Task: estimate the DFT-r2SCAN result for an In atom (bonded to 6 O; 3.85 Å from the defect) at an O vacancy holding two H (charge +2; as one H on metal and a hydroxyl; the missing O was bonded to 2 In and 1 Ga; nearest metals Ga at 1.8 Å, In at 2.3 Å, In at 2.4 Å, Ga at 3.2 Å and In at 3.4 Å) in amorphous InGaZnO4 with a low mass density of 5.24 g cm⁻³ (remark: not checked against measurements; a learned potential made the glass; without the cell's charged background, about 0.2 eV higher per unit of positive charge; with the core hole its sign may differ).
Answer: initial-state contribution to the In 1s binding energy shift from the average over In atoms in the defect-free film 0.10 eV and In 1s binding energy shift in the initial-state approximation, relative to the same atom without the defect 0.10 eV

Task: estimate the DFT-r2SCAN result for an In atom (bonded to 6 O; 3.70 Å from the defect) at interstitial H (charge -1; as H on metal; nearest metals In at 1.9 Å, In at 2.1 Å, In at 2.9 Å, In at 3.2 Å and In at 3.7 Å) in amorphous 3:1:1 indium-gallium-zinc oxide (remark: not checked against measurements; a learned potential made the glass; usually not the lowest form at this charge; includes a lasting rearrangement of the glass; without the cell's charged background, about 0.2 eV higher per unit of positive charge; with the core hole its sign may differ).
Answer: initial-state contribution to the In 1s binding energy shift from the average over In atoms in the defect-free film -0.31 eV and In 1s binding energy shift in the initial-state approximation, relative to the same atom without the defect -0.05 eV